Simulation summary

Task: estimate the r2SCAN+rVV10//rev-vdW-DF2 result for C$_2$H$_5$ coadsorbed with acac on Ru(0001) (acac preadsorbed at 2.5 nm⁻²) (1.59 nm² cell, acac: acetylacetonate) (remark: the same calculation in rev-vdW-DF2 missed its lab check on clean surfaces; the clean surface's cell may differ in width).
Answer: adsorption energy penalty vs. the clean surface (positive = weaker binding) 0.60 eV

Q: What does r2SCAN+rVV10//rev-vdW-DF2 give for Rh(EtCp)(cod) adsorbed on Rh(211) precovered with 7.3 CO per nm² (1.78 nm² cell, cod: 1,5-cyclooctadiene) (remark: the same calculation in rev-vdW-DF2 missed its lab check on clean surfaces; an adsorbate's ring lies on the surface, and has nearly left its metal; an adsorbed state may be short-lived; the slab's lower magnetic state isn't used)?
A: The adsorption energy penalty vs. the clean surface (positive = weaker binding) is 1.15 eV.